First-principles data

Ga2GeMgP4 (I-42m); HSE; computed lowest direct bandgap: 2.22 eV; computed E_gap with SO coupling: 2.19 eV
Ag18Ba3Rb2 (R-3m); r²SCAN+rVV10; bulk modulus B: 36 GPa
Ba2O6PbTi (Cm); an optimally tuned hybrid with spin-orbit coupling; computed bandgap: 2.66 eV
Ag2HfO3 (C2/m); r²SCAN; atomic volume: 15.0 A^3/atom
AlAu4Pd5 (Cmmm), (010) slab; GGA-PBEsol; E_surf: 1.21 J m-2
DyLaO3 (Pnma); r²SCAN+rVV10; ΔHf: -3.84 eV atom⁻¹
Fe2Mn8V9 (I4/mmm), (114) slab; r²SCAN; WF: 4.22 eV
Bi4O4Se3 (Amm2), (100) slab; r²SCAN+rVV10 (remark: perhaps lowered by a distortion); E_surf: 0.66 J m-2